Task: estimate the PET-OMat-S (machine-learned potential) result for Ti10CdIn (C2/m).
Answer: volume 17.9 Å³ per atom

Task: estimate the PBEsol result for Ac2NOCl (I-4m2).
Answer: volume 23.2 Å³ per atom